Computed values

Calculations on As incorporated on the Se sublattice in Ag2HgGeSe2S2 (C2) with the study of a defect (r²SCAN+rVV10, against HSE06's band edges) yield a defect formation energy (DFE) with EF at the center of the band gap, under defect-favoring growth conditions of 0.74 eV.
Calculations on palladium silver antimonide (Pd5Ag2Sb) (I4/mmm) with DFT (r2SCAN) yield a mean atomic volume of 16.1 Å3/atom.
Calculations on KBa3LaIn4Bi5 (Pc) with r²SCAN+rVV10 yield a calculated density of 7.09 g/cm^3, an energy relative to the most stable decomposition products of 41 meV per atom, an atomization energy per atom of 3.26 eV/atom and a total DOS at the Fermi energy of 0.64 per eV per atom.
Calculations on the neutral O vacancy in sodium iridium oxide (NaIrO2) (R-3m) with DFT (r2SCAN) yield a total magnetic moment change ΔM upon vacancy formation of 0.00 μB.
With hybrid DFT (HSE06), we obtain for ZnGaPS (Pmm2) a HSE06 hole complexity factor of 4.0, a smallest principal hole effective mass (HSE06) of 0.16 m_0, a largest principal hole effective mass (HSE06) of 8.71 m_0, a minimum vertical separation between the two highest valence bands near the VBM (HSE06) of 0.37 eV, an assured valence-band Fermi surface complexity factor Nv*K* from HSE06 of 4.0 and an assured DOS mass md* for holes from HSE06 of 0.96 m_0.
With hybrid DFT (HSE06), we obtain for CuAlSeS (Cc) a magnetic moment per atom of 0.00 μB/atom.
With r²SCAN+rVV10, we obtain for the CaSb4Te7(10-14) surface (P-3m1) a surface energy per unit area of 0.42 J/m2.
With hybrid DFT (HSE06), we obtain for FeSiAsO6 (P-31c) a mean atomic volume of 9.1 Å3/atom.
With DFT (r2SCAN), we obtain for the Nd-Ni-Rh compound Nd2Ni5Rh5 (Pmmm) a K0 of 175 GPa.
Calculations on the Al interstitial in wurtz-stannite Ag2CdSiS4 with the study of a defect (r²SCAN, against HSE06's band edges) yield a defect formation energy (DFE) with EF at the center of the band gap, under defect-favoring growth conditions of 3.79 eV and a midgap interstitial formation energy E_form relative to the elemental phase of 1.47 eV.
With DFT (r2SCAN), we obtain for the H interstitial in Sr-Pd-Bi compound SrPd4Bi2 (P4_2/mnm) an E_bind (single H interstitial) of 0.10 eV, an effective volume of one added hydrogen atom of 4.2 Å³ and a change in total cell magnetisation on addition of one hydrogen atom of 0.00 μB.
Calculations on the (100) face of yttrium silicide (Y5Si4) (P2_1/c) with RPBE yield a nitrogen adsorption energy calculated with the RPBE functional of -0.94 eV.
Calculations on the Ti-Mn-Ni-Al compound TiMn8Ni9Al18 (C2/m) with DFT (r2SCAN) yield a modulus of elasticity in shear of 80 GPa and a Young modulus of 197 GPa.
With DFT (r2SCAN), we obtain for the Ba-Pt-In compound BaPtIn2 (Cmcm) a computed bandgap of 0.00 eV.
Calculations on LiIn2AsSe2 (I-4m2) with r²SCAN+rVV10 yield a calculated density of 4.89 g/cm^3, an energy relative to the most stable decomposition products of 8 meV per atom and an atomization energy per atom of 3.36 eV/atom.
Calculations on the (10-14) face of hafnium niobium carbide (Hf2Nb2C3) (R-3m) with DFT-PBEsol yield a vacuum work function of 3.42 eV.
With DFT (r2SCAN), we obtain for actinium scandium aluminum nitride (AcSc11Al12N24) (Pm) a magnetic moment per atom of 0.00 μB/atom.
Calculations on the (113) face of Ba-Ag-Sn compound BaAg6Sn2 (P4/mmm) with r²SCAN+rVV10 yield a surface energy per unit area of 0.95 J/m2.
With DFT (r2SCAN), we obtain for Ti3AlN (Cmcm) a mean atomic volume of 13.8 Å3/atom.
With DFT (r2SCAN), we obtain for Zr2TiN2 (Immm) a formation enthalpy of -1.54 eV/atom.
Calculations on zirconium tin carbide (Zr3SnC) (Pm-3m) with r²SCAN+rVV10 yield a modulus of elasticity in shear of 24 GPa and a Young modulus of 68 GPa.
With the study of doping limits (r²SCAN+rVV10, against HSE06's band edges), we obtain for Ga4AsP3 (Amm2) an n-type doping limit below the conduction band minimum of -0.02 eV, a p-type doping limit above the VBM of -0.74 eV and a minimum of the electron and hole doping limits of -0.74 eV.
With RPBE, we obtain for B27 hafnium monoboride a hydrogen adsorption energy calculated with the RPBE functional of -0.98 eV and a ΔE_ads(CH3) at the RPBE level of -0.28 eV.
With a fit to the RPA's screening (on r²SCAN's bands), we obtain for ordered Mg0.75Zn0.25S (Pmn2_1) an inverse screening radius of 1.22 Å⁻¹.